DFT results

| Formula | Space group | Case | Theory | Remark | Result |
|---|---|---|---|---|---|
| rhodium interstitial in amorphous SrTiO3 | - | charge +1, mean over cells | r2SCAN | a learned potential made the glass | Bader charge of rhodium (Rh) at the saddle point of the diffusion hop 0.50 e; total magnetic moment at the transition state of migration 0.0 μB; distance from Rh to its nearest atom at the transition state of migration 1.98 Å; strain energy of the glass at the transition state of migration 1.85 eV |
| TiC | Fm-3m | vacancy-assisted Rh migration, on Ti's site, paired with a vacancy of Ti | r2SCAN | - | QTAIM (Bader) net atomic charge of Rh at the saddle point 0.26 e; Rh magnetic moment at the saddle point 0 μB; saddle-point relaxation volume 5.0 Å3; nearest rhodium-carbon distance at the transition state 2.08 Å |
| HfN | Fm-3m | one extra Rh atom, having taken the site of one N, which it pushed off | r2SCAN | - | Rh Bader charge -1.46 e; Rh magnetic moment 0 μB; trace of the relaxation volume tensor 25.9 Å3; closest Rh-N contact 1.96 Å; closest Rh-Hf contact 2.38 Å |
| NiSi | Pnma | Rh incorporated on the Ni sublattice | r2SCAN | - | Rh Bader charge -1.19 e; Rh magnetic moment 0 μB; trace of the relaxation volume tensor 4.7 Å3; closest Rh-Si contact 2.32 Å; closest Rh-Ni contact 2.66 Å |
| clean (111) surface of rhodium | - | surface Rh atom (bonded to 9 Rh, and to In of the adsorbate; 0.1 Å below the adsorbate-free surface's top heavy atom; one of 3 alike) beside intact adsorbed InCl3, coverage 1.01 per nm² | r2SCAN on r2SCAN+rVV10 geometries | at best metastable, as a reacted form is lower | Bader charge on Rh in the ground state -0.10 e; Bader charge of Rh with the core hole (hole charge included) -0.20 e |
| an extra Rh atom in amorphous Ta2O5 | - | charge +3, mean over cells' lowest sites | r2SCAN | a learned potential made the glass | q_Bader(Rh) 1.42 e; net magnetic moment (spin) 0.0 μB |